Calculated properties

Formula & Symmetry & System & Theory & Remark & Result \\
\hline
URhSn$_{5}$ & P4/mmm & - & LDA & - & heat of formation -0.2 eV per atom \\
MgBi$_{2}$O$_{4}$ & C2/m & at a pressure of 4.5 GPa & LAK & - & direction-averaged hole mass m$_{h}$ (harmonic mean) 0.904 mₑ \\
Ag3TlGa2S6 & I-4 & - & PET-OMAD-S (machine-learned potential) & without LO-TO splitting & ω$_{max}$(Γ) 353 cm^-1 \\
NaIBr2 & R-3m & - & HSE06 & - & volume per atom 39 Å3/atom \\
Ti2CoAl & I4/mmm & - & PBEsol & - & density of electronic states g(E) within roughly 0.2 eV on either side of the Fermi level 0.881 states/eV per atom; near-E$_{F}$ spin polarization 13.64 %; highest spin moment of any atom 0.484 Bohr magnetons \\
NpSb & P4/mmm & - & WC & - & total magnetic moment per atom 2.2 μ_B/atom \\
NbTe$_{2}$ & P$\bar{6}$m2 & -3% uniaxial deformation along [1$\bar{1}$00] & LDA & - & density of electronic states g(E) within roughly 0.4 eV on either side of the Fermi level 0.794 states/eV per atom \\
PbZn2SnS4 & Pmmm & - & optPBE-vdW & - & volume per atom 22 Å3/atom \\
Ti$_{6}$O & P$\bar{3}$1m & - & PBEsol+DMFT & - & largest long-lived d-shell local moment in the paramagnetic state 0.131 Bohr magnetons; maximum short-time (τ = 0) d-shell moment 1.650 Bohr magnetons; quasiparticle mass enhancement 1.249 \\
ZrRhAs & P4/nmm & - & r2SCAN & - & density of electronic states g(E) within roughly 0.2 eV on either side of the Fermi level 0.745 states/eV per atom \\
Y$_{6}$ScBN$_{8}$ & P2/m & - & MACE-MPA-0 (machine-learned potential) & - & heat of formation -1.2 eV per atom \\
La2NiPtO6 & P21/c & spins alternating (001) planes & r2SCAN & - & total magnetic moment per atom 0.0 μ_B/atom \\